{"compound": "indium monoiodide (InI)", "space_group": "#194", "system": "carriers: electrons", "method": "a calculation of masses (PBEsol's bands fitted to HSE06's, with spin-orbit coupling)", "smallest principal electron effective mass (HSE06) [m0]": 0.23, "largest principal electron effective mass (HSE06) [m0]": 0.29, "n-type DOS effective mass m_d* at the HSE06 level [m0]": 0.54, "assured electron DOS mass m_de calculated with the HSE06 hybrid functional [m0]": 0.54, "HSE06 conduction-band complexity factor": 2.9, "assured HSE06 conduction-band complexity factor": 2.9}
{"compound": "distorted antiperovskite Ca3AsN", "system": "carriers: both", "method": "HSE06", "smallest principal electron effective mass (HSE06) [m0]": 0.32, "largest principal electron effective mass (HSE06) [m0]": 0.54, "n-type DOS effective mass m_d* at the HSE06 level [m0]": 0.55, "assured electron DOS mass m_de calculated with the HSE06 hybrid functional [m0]": 0.55, "HSE06 conduction-band complexity factor": 1.4, "assured HSE06 conduction-band complexity factor": 1.4}
{"compound": "NaYO2", "space_group": "P63/mmc", "system": "carriers: electrons", "method": "a calculation of masses (PBEsol's bands fitted to HSE06's, without spin-orbit coupling)", "smallest principal electron effective mass (HSE06) [m0]": 0.44, "largest principal electron effective mass (HSE06) [m0]": 0.46, "n-type DOS effective mass m_d* at the HSE06 level [m0]": 0.44, "assured electron DOS mass m_de calculated with the HSE06 hybrid functional [m0]": 0.44, "HSE06 conduction-band complexity factor": 1.0, "assured HSE06 conduction-band complexity factor": 1.0}
{"compound": "thallium indium iodide (TlInI2)", "space_group": "#38", "system": "carriers: electrons", "method": "a calculation of masses (PBEsol's bands fitted to HSE06's, with spin-orbit coupling)", "smallest principal electron effective mass (HSE06) [m0]": 0.18, "n-type DOS effective mass m_d* at the HSE06 level [m0]": 0.25, "assured electron DOS mass m_de calculated with the HSE06 hybrid functional [m0]": 0.25, "minimum vertical separation between the two lowest conduction bands near the CBM (HSE06) [eV]": 0.75, "limited conduction-band DOS effective mass from HSE06 [m0]": 0.25}